Calculated properties

We ran MEAM (force field) on MoPd4 [I4/m] (+2% biaxial strain in the (001) plane) (remark: without LO-TO splitting) and found that its highest-frequency Γ mode without LO–TO splitting is 214 cm⁻¹.
When ordered Mg<sub>0.25</sub>Cd<sub>0.25</sub>Zn<sub>0.5</sub>Se<sub>0.5</sub>S<sub>0.5</sub> [C2] is calculated with PBEsol (remark: without LO-TO splitting), the highest-frequency Γ mode without LO–TO splitting is 353 cm⁻¹.
When Mg4RhPd2Au [R-3m] (+1% uniaxial strain along [0001]) is calculated with r2SCAN (remark: without LO-TO splitting), the highest-frequency Γ mode without LO–TO splitting is 297 cm⁻¹.
We ran r2SCAN on C15 TaV2 [Fd-3m] (remark: without LO-TO splitting) and found that its highest-frequency Γ mode without LO–TO splitting is 357 cm⁻¹.